Calculated properties

hydroxylated α-cristobalite SiO2(101) (single silanols, 4.9 OH/nm²), band of the antisymmetric C-H stretch of CH2 bonded to C and O (the higher in wavenumber of 2 such; one mode per cell) at the reacting site after the step O-HfCl3* + glycol → O-HfCl2(OCH2CH2OH)* + HCl (earlier: HfCl4 binds at O-H and loses Cl as HCl), 1.6 nm² cell; r2SCAN+rVV10 (remark: not checked against measurements; the product may have lower forms); infrared intensity (per cell, field normal to the surface) 0.1 km/mol
Si(100)-(2×1) with 0.5 ML NH2 and 0.5 ML H (one of each on every dimer, NH2 all on one side of the row), band of the rock of CH3 bonded to C (mixed with the C-C stretch of CH3 bonded to C; the higher in wavenumber of 2 such; 2 modes per cell) at the reacting site after the step N-H* + Hf(NEtMe)4 → N-Hf(NEtMe)3* + HNEtMe, 1.2 nm² cell; rev-vdW-DF2 (remark: not checked against measurements; the product may have lower forms); infrared intensity (per cell, field normal to the surface) 4.2 km/mol